With optPBE-vdW, we obtain for a (001) surface slab of Nb2W (ca. 10 Å thick, outermost niobium exchanged for silicon) a D(E) averaged from about 0.2 eV below to about 0.2 eV above EF of 0.667 states/eV per atom.
With HSE06 hybrid DFT, we obtain for a (110) surface slab of HfTiCu (ca. 11 Å thick, outermost copper exchanged for gold) a calculated band gap of 0.00 eV.
Calculations on the point defect V_Nb^{0} in Nb3Ni [Pm-3n, cubic] (periodic cell with 32 atoms) with DFT (PBEsol) yield a D(E) averaged from about 0.4 eV below to about 0.4 eV above EF of 1.071 states/eV per atom.
With DFT (PBEsol), we obtain for the (10-10) surface of TiPdAl [P63/mmc] (7.7 Å film) a surface energy per unit area of 2.14 J/m².
With r2SCAN meta-GGA, we obtain for a Sc6AlN7(001) slab [C2/m, monoclinic] (film 13.8 angstroms in thickness) a calculated band gap of 0.84 eV.
Calculations on a ZrNbMn2(110) slab [Fm-3m, cubic] (film 6.5 angstroms in thickness) with r2SCAN meta-GGA yield a net magnetic moment μ of 0.91 Bohr magnetons per atom.
With r2SCAN+rVV10, we obtain for the (10-11) surface of Ni2AuSn4 [R-3m] (3.6 Å film) (remark: doubtful) a D(E) averaged from about 0.2 eV below to about 0.2 eV above EF of 0.751 states/eV per atom.
With r2SCAN meta-GGA, we obtain for the point defect V_Ga^{0} in Zr4AuGa [P4/mcc, tetragonal] (periodic cell with 24 atoms) a D(E) averaged from about 0.4 eV below to about 0.4 eV above EF of 1.100 states/eV per atom.
Calculations on a neutral Pd-on-Pt antisite (site 5 of 5) in RuPt14Pd [P4/mmm] (32-atom cell) with r2SCAN meta-GGA yield a D(E) averaged from about 0.4 eV below to about 0.4 eV above EF of 1.422 states/eV per atom.
Calculations on W2TiVO8 [Imm2, orthorhombic] with CHGNet 0.3.0 (machine-learned potential) (remark: doubtful: it relaxed to a cell whose proportions differ from the given one's by over 8%; without LO-TO splitting) yield a highest Γ-point phonon frequency of 579 cm-1.
Calculations on a neutral Ba vacancy in Na3Ba3PBi2 [P31m] (27-atom cell, from the pure elements) with r2SCAN+D3(BJ) yield a formation enthalpy of 4.04 eV.
Calculations on the (100) surface of Co2Pt2Ni3 [C2/m] (8.0 Å film) with BEEF-vdW yield a calculated band gap of 0.00 eV.
With HSE06 hybrid DFT, we obtain for the point defect Si_Mn^{0} in Y2MnSi2 [C2/m, monoclinic] (30-atom cell, chemical potentials of the pure elements) (remark: doubtful: it includes the strain energy of another functional's geometry) a formation enthalpy of 0.69 eV.
Calculations on a MgRuIn2(110) slab [Cmcm, orthorhombic] (film 9.7 angstroms in thickness) with DFT (PBEsol) yield a surface energy per unit area of 1.28 J/m².
Calculations on an Y3Pd(100) slab [Pnma, orthorhombic] (film 7.0 angstroms in thickness) with mBEEF yield a workfunction of 3.02 eV.
Calculations on the point defect Li_Fe in MnFe2Si [Fm-3m, cubic] (on 1 of 16 sublattice sites) with optPBE-vdW yield a D(E) averaged from about 0.4 eV below to about 0.4 eV above EF of 0.777 states/eV per atom, a near-EF spin polarization of 80.84 %, a total magnetization of the cell of 23 μB and a largest local magnetic moment (spin contribution) of 2.611 μB.
Calculations on KAuTe2 [P4/mbm, tetragonal] with HSE06 hybrid DFT yield a cell volume per atom of 34.8 Å3/atom.
Calculations on chalcopyrite AgGaSe2 [I-42d, tetragonal] with SOGGA yield a bulk modulus of 63 GPa. In the lab, it shows a bulk modulus of 59.8 GPa (chalcopyrite).
With HSE06 hybrid DFT, we obtain for Pt4SeS3 [Pm-3m] a calculated band gap of 0.00 eV.
Calculations on the point defect P_Sb^{0} in Al6P2As3Sb [P3m1, trigonal] (48-atom cell, chemical potentials of the pure elements) with r2SCAN meta-GGA yield a formation enthalpy of -1.28 eV.
Calculations on Nb4Co4Si3Ge [P-43m, cubic] with DFT (PBEsol) yield a birefringence (ne − no) of 0.000.
Calculations on the point defect Ni_Ge in rutile GeO2 [P42/mnm, tetragonal] (on 1 of 16 sublattice sites) with DD-r2SCANH yield a calculated highest occupied to lowest unoccupied eigenvalue gap of 3.359 eV.
Calculations on BaSr3Pd [I4mm, tetragonal] with DFT (PBEsol) (remark: without LO-TO splitting) yield a highest Γ-point phonon frequency of 135 cm-1.
Calculations on the point defect Si_Ga (site 1 of 4) in Mg2Ga9Al [P4/mmm, tetragonal] (on 1 of 18 sublattice sites) with r2SCAN meta-GGA yield a D(E) averaged from about 0.4 eV below to about 0.4 eV above EF of 0.361 states/eV per atom.
With DFT (PBEsol), we obtain for Fr3K2AgP2 [R-3m, rhombohedral] a formation energy of -0.20 eV atom⁻¹.
Calculations on the (110) surface of BaCa4Zn [P4/mmm] (5.4 Å film) with HSE06 hybrid DFT yield a calculated band gap of 0.00 eV.
Calculations on the (010) surface of La6NO5 [C2/m] (10.9 Å film) with r2SCAN meta-GGA yield a workfunction of 2.78 eV.
Calculations on a (0001) film of Sc2Ni6Si (about 11 Å thick (on the ordered crystal's own axes), with Pt for the outermost Ni) with r2SCAN meta-GGA yield a workfunction of 4.72 eV.
Calculations on Co substituting for Mo in scheelite-type SrMoO4 [I41/a] (25% Co) with B1WC (remark: doubtful: the run may have ended in a false, metastable or unconverged electronic or spin state) yield a calculated widest DOS gap near the Fermi level EF of 1.920 eV, a calculated highest occupied to lowest unoccupied eigenvalue gap of 1.920 eV, a total magnetization of the cell of 2.998 μB and a largest local magnetic moment (spin contribution) of 1.621 μB.
Calculations on the point defect As_In^{0} in InAl3As3Sb [P3m1, trigonal] (32-atom cell, chemical potentials of the pure elements) with DFT (PBEsol) yield a formation enthalpy of 1.48 eV.
With HSE06 hybrid DFT, we obtain for the point defect O_i^{0} in K4Ta3NbO12 [Im-3m, cubic] (40-atom cell, chemical potentials of the pure elements) (remark: doubtful: it includes the strain energy of another functional's geometry) a formation enthalpy of 2.12 eV.
With DFT-LDA, we obtain for SrNi2Sb2 [P4/nmm, tetragonal] (remark: doubtful: it includes the strain energy of another functional's geometry) a formation energy of -0.51 eV atom⁻¹.